Computed values

## gaseous ZrCl(OH)3, name: chlorotrihydroxozirconium
binary-encounter-Bethe (BEB) theory on G0W0 levels//ωB97X-D3(BJ) results
remark: not checked against measurements
total electron-impact ionization cross section Q_ion(100 eV): 13.9 Å²
total electron-impact ionization cross section Q_ion(200 eV): 11.5 Å²
total electron-impact ionization cross section Q_ion(500 eV): 6.93 Å²
total electron-impact ionization cross section Q_ion(1000 eV): 4.25 Å²

## freestanding (111)-oriented cubic Fm-3m HfO₂ thin film with a thickness of 5 cation layers, 2 O removed per 44 Å² of each surface, with 2 F added in place of each
r²SCAN+rVV10 results
remark: not checked against measurements; the film left that phase as it relaxed, and what it became depends on the search
surface excess energy per unit area, averaged over the top and bottom surfaces and referenced to the crystal and free HF and H₂O at 0 K: -0.448 J m⁻²
ΔE vs. bulk m-phase (P21/c) and free HF and H₂O at 0 K: 80.0 meV per cation
magnitude of the vacuum-level step across the film: 0.00 eV

## bixbyite In2O3 (Ia-3), Si on In's site next to Zn on In's site, in its lowest form at each charge
r²SCAN results
remark: not checked against measurements
relaxation volume ΔV_rel of the 0 charge state: -12.1 Å^3
lower bound over defect orientations of the formation energy change per unit tensile biaxial strain in the (001) plane, defect charge 0: 51 meV/%
maximum dE_f/dε over defect orientations for biaxial tensile strain in the (001) plane, charge state 0: 182 meV/%
minimum ∂E_form/∂ε over orientations, uniaxial tension along [110] with lateral relaxation, charge state 0: 2 meV/%
maximum ∂E_form/∂ε over orientations, uniaxial tension along [110] with lateral relaxation, charge state 0: 74 meV/%

## second transition state in the aqueous cleavage of the Si-N bond of Si(OH)3-NHSi(OH)3 (a cluster model of silicon nitride) by two HF, 3 further explicit waters, etchant at 1 mol/L, its parts already together, associative path; at this point: Si-N breaks
ωB97M-V/SMD//B3LYP-D4 results
Si-N WBO (bond to leaving group): 0.24
partial charge on the central Si from IAO population analysis: 1.93 e
q_IAO(leaving N): -1.00 e

## bare anatase TiO2(101), ordered monolayer of C6H6O (R-OH → RO* + H*, R = phenyl, H* on a surface anion)
rev-vdW-DF2 results
remark: not checked against measurements; a small difference, which magnifies errors
reaction energy per additional molecule as coverage goes from 2.58 to 3.45 nm⁻² (negative if favourable): -1.4 eV
reaction energy per additional molecule as coverage goes from 3.45 to 5.17 nm⁻² (negative if favourable): -0.6 eV

## amorphous In-Zn mixed oxide with a molar In-to-Zn ratio of 5:1, In atom (bonded to 6 O at 2.12 to 2.32 Å), defect-free, melt-quenched sample 4
r²SCAN with semicore states results
remark: such values missed their lab check, which had only other elements; a learned potential made the glass
QCC C_Q for In-115: 210 MHz

## AlRh (Pm3̄m, #221), dissolved Y, chemical potentials bounded by the elemental phases or spontaneous vacancy formation, competing compounds not considered
PBEsol on r²SCAN geometries results
remark: the same calculation in r2SCAN missed its lab check; this route is in doubt
equilibrium activation energy Q for diffusion via Al vacancies in the Rh-rich limit, measured from its lowest-energy site: 1.93 eV
Al-rich equilibrium activation enthalpy of diffusion via V_Al, with its most stable site as the zero of energy: 3.87 eV

## Au at the Σ5 (001) twist grain boundary in fcc Cu, substituting on the most open Cu site, one solute atom per 0.64 nm²
r²SCAN results
remark: this method missed its lab check
energy change on moving the solute from a substitutional site in bulk Cu to the segregation site: -0.55 eV

## bare Ta(110), surface Ta atom (bonded to H and 10 Ta, and to C and Ga of the adsorbate; 0.1 Å above the adsorbate-free surface's top heavy atom) beside reacted GaEt3 (split into C2H5Ga (on Ta), C2H5 (on Ta), C2H4 (on Ta) and H (on Ta)), coverage 0.81 per nm²
r²SCAN on r²SCAN+rVV10 geometries results
remark: other products may be lower
Ta Bader charge (ground state): 0.38 e
final-state partial charge on Ta from Bader analysis, including the charge of the core hole: -0.38 e

## GaN, Mg(Ga)–Li(Ga) center, overall spin moment 1 μB when the defect charge is 0, 2 μB when it is -1, metastable arrangement when it is -1
r²SCAN results
remark: the spin is unsure; such energies were too low in their lab check
optical ionization energy (vertical) for electron detrapping from charge -1: 1.23 eV
vertical emission energy for radiative capture of a hole by the defect in charge state -1: 1.14 eV

## an extra Rh atom in amorphous Ta2O5, charge +3, mean over cells' lowest sites
r²SCAN results
remark: this method missed its lab check; a learned potential made the glass
distance from Rh to its nearest neighbor: 1.96 Å

## H₃PO₄-promoted Si–N hydrolysis of the silicon nitride model cluster Si(OH)₃-NHSiF₃ in water, explicit solvation by 3 further H2O, 1 mol dm⁻³ etchant, by an associative mechanism
r²SCAN-D4/SMD//B3LYP-D4 results
remark: this method missed its lab check; the change with temperature is unreliable; ωB97M-V's Si-N barriers are far below those from measured etch rates
common logarithm of the transition-state theory (TST) rate per bond per second in 1 molar etchant at 80 °C: 1.5
common logarithm of the transition-state theory (TST) rate per bond per second in 1 molar etchant at 160 °C: 1.5

## Mg+Si co-substituted Al₀.₆₇Sc₀.₃₃N in the zinc blende structure (cation site fractions: Mg 2.08%, Si 2.08%), fully relaxed, single Al₃₀Sc₁₆SiMgN₄₈ SQS
r²SCAN results
remark: the same calculation in HSE06 missed its lab check
calculated Eg (counting any defect levels): 3.03 eV

## MoH(O)₂Cl + AlH₃ → MoH₂(O)₂ + AlH₂Cl (gas-phase ligand exchange)
PBE0-D3(BJ) on a saddle from the learned potential OrbMol-v2 results
remark: not checked against measurements; DFT didn't confirm this saddle
electronic energy of the transition structure in step 2 of the 2-step singlet mechanism referenced to the isolated reactants: -126.8 kJ mol⁻¹

## amorphous In-Ga oxide (In:Ga = 1:5), Ga atom (with a share of the trapped electrons; neighbours O at 1.88, 1.91 and 1.93 Å; nearest metal In at 2.66 Å; 1.38 Å from the defect) at an O vacancy (charge 0; the missing O was bonded to 1 In and 2 Ga; nearest metals Ga at 1.4 Å, In at 2.0 Å, Ga at 2.7 Å, Ga at 2.9 Å and Ga at 3.3 Å)
r²SCAN results
remark: a learned potential made the glass
increase in s-electron count within the atomic sphere relative to the same atom without the defect: 0.12

## hafnon (HfO₄Si), Hᵢ–N(O) center, charge +2, atom: O with 1 N at 1.51 Å, 1 Si at 1.75 Å and 2 Hf at 2.42 to 2.43 Å, 1.5 Å from the defect
r²SCAN results
net Bader charge on O in the ground state: -1.02 e
defect-induced change in the Bader charge on oxygen: 0.46 e

## in-plane migration of the substitutional Zn plus Al-site vacancy pair along the Σ3 (112)[11̄0] symmetric tilt boundary of IrAl with the CsCl structure
PBEsol results
remark: not checked against measurements
E_seg relative to the same defect in bulk IrAl (negative = bound): 0.34 eV

## 4H-SiC (space group P6₃mc) with 1.56% of the C atoms replaced by Ti (7.6×10²⁰ cm⁻³), periodic array of neutral dopants, site beside 4 Si (quasi-cubic), at the undoped r2SCAN lattice, site symmetry m
r²SCAN results
remark: not checked against measurements
mean radius R1 of the first coordination shell of Ti: 2.335 Å
shortest bond length around Ti: 2.235 Å
maximum nearest-neighbor (NN) distance d_max of Ti: 2.663 Å
deviation of the titanium position from the ideal site: 1.05 Å
average bond length of the replaced host atom before doping: 1.887 Å
mean stress-free linear lattice strain: 0.348 %

## amorphous In-Zn oxide (In:Zn = 2:1), O atom (bonded to 4 In; 3.09 Å from the defect) at interstitial H (charge +1; as a hydroxyl; nearest metals In at 2.6 Å, In at 2.6 Å, In at 2.7 Å, Zn at 2.8 Å and Zn at 2.9 Å)
r²SCAN results
remark: not checked against measurements; a learned potential made the glass; without the cell's charged background, about 0.2 eV higher per unit of positive charge; with the core hole its sign may differ
initial-state ΔBE(O 1s) vs. the O mean in the defect-free film: 0.12 eV
change in the atom's initial-state O 1s binding energy on introducing the defect: 0.17 eV

## β-Ga2O3 (C2/m), Mg on Ga's site next to N on O's site, charge +3, at a 6-fold site of Ga and a 3-fold site of O, C1 symmetry, local vibrational mode: the highest of 2
r²SCAN results
remark: its lab check passed, but had no case like this
Δω_harm (¹⁴N → ¹⁵N at the defect N): -21.3 cm⁻¹

## Ru_2/Si(100)-(2×1) with each dimer capped by one OH and one H, all OH groups lying along one side of the row, minimum-energy geometry found, adsorbate–surface reaction allowed
rev-vdW-DF2 results
remark: the same calculation in r2SCAN+rVV10 missed its lab check; may include a change of the surface itself; an atom lies within the surface; the lowest form lies wholly beneath the top layer; it reacts with the surface, and a lower structure may well be missing
energy per atom to break the cluster up completely into isolated adatoms on the surface: 0.38 eV
formation energy per atom with respect to bulk metal: 0.61 eV
per-atom atomisation energy of the adsorbed cluster into gas-phase atoms, leaving the clean slab: 6.55 eV

## the gas-phase protolysis Co(EtCp)2 + CH3OH → Co(CH3O)(EtCp) + EtCpH, EtCpH: 1-ethylcyclopentadiene
ωB97X-D3(BJ) results
ΔS‡_quartet at 298 K and 1 bar versus separated reactants: -142.3 J/(mol K)
ZPE contribution to the activation enthalpy ΔH‡ from separated reactants, quartet path: -11.7 kJ mol⁻¹

## beta-CSi, Ga(Si) defect, spin magnetic moments of 1 and 0 μB in charge states 0 and -1, respectively
HISS + one-dimensional multiphonon theory with HSE06 coupling results
remark: other routes probably dominate; such values missed their lab check badly, and real capture can be far faster
electron capture cross-section σn at 300 K via direct multiphonon emission, defect charge q = 0 before capture: 3.7e-24 cm²

## decomposition of MoF₆* to MoF₅* + F* over silicon-terminated tetragonal MoSi₂(112) with preadsorbed chlorine (6.5 atoms/nm²), surface cell area 1.24 nm²
harmonic transition-state theory on rev-vdW-DF2 results
remark: this method missed its lab check on clean surfaces' barriers; the surface itself rearranges; the layer rearranges into a higher form than its reference, and a lower one may exist; may include a further rebuilding of the surface; any barrier to entering the layer is left out; may be too fast, as any rise to the separated fragments isn't counted
decadic logarithm of the reactive sticking coefficient at 300 °C in the absence of blocking by the layer: 0.0

## amorphous In-Ga-Zn oxide (In:Ga:Zn = 5:1:6), O atom (of a hydroxyl; neighbours Zn at 2.05 Å (which has 4 O), In at 2.18 Å (6 O), In at 2.22 Å (5 O); H at 1.020 Å; 1.02 Å from the defect) at interstitial H (charge +1; as a hydroxyl; nearest metals Zn at 2.2 Å, In at 2.5 Å, Zn at 2.5 Å, In at 2.5 Å and In at 2.6 Å)
LAK on r²SCAN geometries results
remark: such values missed their lab check; a learned potential made the glass
C_Q(¹⁷O): -3.67 MHz
quadrupole asymmetry parameter η: 0.34

## dissociation of adsorbed CH₂OH into adsorbed HCHO and H on Ir(100)
harmonic transition-state theory on optB88-vdW//rev-vdW-DF2 results
remark: the same calculation in rev-vdW-DF2 missed its lab check on barriers
log10 of the forward rate constant in s⁻¹ at 200 °C: 8.5
log10 of the forward rate constant in s⁻¹ at 300 °C: 9.2
log10 of the forward rate constant in s⁻¹ at 400 °C: 9.8
log10 of the reverse rate coefficient in s⁻¹ per surface site at 300 °C, for unit coverages of the reacting species: 5.6

## reaction Al(Me-amd)(CH3)2* → Al(Me-amd)(CH3)* + CH3* on Al/Cu-terminated η2-CuAl(001) (axes b < c < a), Me-amd: N,N'-dimethylacetamidinate
RPBE//rev-vdW-DF2 results
remark: this method puts whole depositions too far uphill
reaction energy for separately adsorbed reactants and products: -0.87 eV

## the reaction Rh(EtCp)(cod)* + O* → Rh(cyclo[CCH2CH2CHCHCH2CH2CH])(EtCp)* + OH* on Rh(211), cod: 1,5-cyclooctadiene
harmonic transition-state theory on rev-vdW-DF2 results
remark: this method missed its lab check on barriers; an adsorbate's ring lies on the surface, and has nearly left its metal
common logarithm of the rate constant of the forward reaction in s⁻¹ per site, at 200 °C and unit coverages: 6.1
common logarithm of the rate constant of the forward reaction in s⁻¹ per site, at 300 °C and unit coverages: 7.3
common logarithm of the rate constant of the forward reaction in s⁻¹ per site, at 400 °C and unit coverages: 8.2
log10 of the reverse rate coefficient in s⁻¹ per surface site at 300 °C, for unit coverages of the reacting species: 2.0

## reaction intermediate for cleavage of the Ga–N bond in Ga(NH₂)₂(NH₃)-NHGa(NH₂)₂(NH₃) (GaN cluster model) by HF in aqueous solution, 3 further explicit waters, etchant at 1 mol/L, a path on which the metal first binds the new group; at this point: with the bond whole and a new group other than water on the metal
B3LYP-D4/C-PCM results
Ga–N(leaving group) distance: 2.065 Å

## sapphire (Al₂O₃), Zr(Al)–Hf(Al) center, charge +1, spin 1/2, about C3 symmetry, nucleus: Hf with 6 O at 2.00 to 2.13 Å, part of the defect, 2.75 Å from the atom with the most spin
r²SCAN on HSE06 geometries results
Voronoi spin population of the atom: 0.260 electrons

## reduced-density amorphous InGaZnO₄ (ρ = 5.24 g cm⁻³), O atom (of those within 4 Å) whose 1s level changes most at an O vacancy (charge +2)
r²SCAN with a full core hole results
remark: such values missed their lab check; a learned potential made the glass; some sites aren't minima in HSE06; most sites include a lasting rearrangement of the glass
onset energy E_onset of the O K absorption edge at 0.25 Mb (average of 35 site values, 1 eV broadening, calibrated against the measured ZnO peak): 531.64 eV
O K-edge onset (σ = 0.25 Mb, 1 eV broadening, calibrated to expt. ZnO peak, min. of 35 sites): 530.27 eV
35-site maximum of the O K-shell photoabsorption threshold Eth (0.25 Mb crossing, 1 eV smearing, calibrated to the experimental ZnO peak position): 532.52 eV
1σ scatter of the O K-edge XAS onset over 35 sites: 0.60 eV
⟨E_onset⟩ of O K-edge XAS over the 3 sites bound to 1 Ga and 2 Zn (σ = 0.25 Mb, 1 eV smearing, energy scale set by the measured ZnO peak): 531.53 eV
⟨E_onset⟩ of O K-edge XAS over the 3 sites bound to 2 In and 1 Ga (σ = 0.25 Mb, 1 eV smearing, energy scale set by the measured ZnO peak): 531.57 eV

## WF₆ on the bare ZrN(100) surface, adsorbed without dissociation, 0.73/nm²
vdW-DF2 results
shortest F_ads–Zr_surf bond distance: 2.17 Å